First-principles data

We ran PET-MAD-S 1.6 (machine-learned potential) on ScGaAl2N4 [P3m1] and found that its formation energy is -1.41 eV/atom. We ran r2SCAN on rhombohedral InGaPAs [R3m] (+0.75% uniaxial strain along [0001]) and found that its energy relative to the unstrained cell is 0.525 meV/atom and its uniaxial stress, positive in tension is 0.996 GPa. We ran LDA on h-YFeO₃ [P6₃/mmc] (spins ferromagnetic) and found that its net magnetic moment is 0.85 μB/atom. We ran PBE on Ni3Cu3Sn2 [Pm] (-2% uniaxial strain along [100]) and found that its volume is 13.6 Å³/atom. We ran rSCAN on a 2D sheet of GeIn₂S₂Te₂ and found that its density of states within about 0.2 eV of the Fermi level is 0.215 states/eV per atom. When CaMgCuS3 [P-6] (+2% uniaxial strain along [0001]) is calculated with MACE-MPA-0 (machine-learned potential), the volume is 21.4 Å³/atom. We ran PBE on KSbO2 [C2/c] and found that its mean electron effective mass is 0.67 m_e. When Pb2ZrTiO6 [Amm2] (-0.75% biaxial strain in the (001) plane) is calculated with PBE (remark: doubtful), the hole mass (harmonic mean over directions) is 0.616 m_e. We ran PBE on tetragonal nickel aluminum oxide Ni₂AlO₄ [I4₁/amd] (remark: not the ground state) and found that its formation energy is -1.46 eV/atom. We ran HSE06@PBE on hexagonal In₂PCl [P-6m2] and found that its theoretical smallest direct gap is 1.062 eV. We ran PBE on monoclinic Mn-Pt-Pd compound Mn₅Pt₂Pd₃ [P2/m] and found that its net magnetic moment is 2.22 μB/atom. When tetragonal Co₂GeSi [P4/mmm] is calculated with WC, the net magnetic moment is 0.20 μB/atom. We ran AM05 on cubic cesium yttrium silver fluoride Cs₂YAgF₆ [Fm-3m] and found that its mean electron effective mass is 0.56 m_e. We ran PW91 on hexagonal CdSe and found that its lowest optical phonon at the zone centre (negative if imaginary) is 27.81 cm⁻¹. When tetragonal tungsten oxide WO₃ [P4/nmm] (-3% biaxial strain in the (001) plane, other dimensions held) is calculated with LDA (remark: doubtful), the hole mass (harmonic mean over directions) is 1.572 m_e. We ran r2SCAN on wurtzite CdS [P63mc] and found that its shear modulus (Hill average) is 17.00 GPa, its Young's modulus (Hill average) is 46.63 GPa, its elastic constant C11 is 84.50 GPa, its elastic constant C12 is 51.91 GPa and its elastic constant C13 is 44.57 GPa. When CdS (P63mc) is measured, the shear modulus is 15 GPa (hexagonal, polycrystal, 293 K), the Young's modulus is 41 GPa (polycrystal, 298 K), the C11 is 85.6 GPa, the C12 is 50.4 GPa (wurtzite) and the C13 is 46.15 GPa (wurtzite).